DFT results

formula, system, theory, remark, result
reaction Ru(C6H6)(chd)* → Ru(cyclo[CH2CHCHCHCHCH])(C6H6)* + H* on Ru(0001) precovered with 5.0 O per nm², "1.59 nm² cell, chd: 1,3-cyclohexadiene", r2SCAN+rVV10//rev-vdW-DF2, the same calculation in rev-vdW-DF2 missed its lab check on clean surfaces' barriers, "Ea from the adsorbed reactant 1.48 eV; TS energy shift, covered minus clean surface, gas-referenced 0.28 eV"
wurtzite AlN with 4.17% Ca and 2.08% Ta on the cation sublattice, "unstressed, disorder represented by a single Al45Ca2TaN48 quasirandom cell", r2SCAN+rVV10, -, √(C33^D/ρ) 10.30 km s⁻¹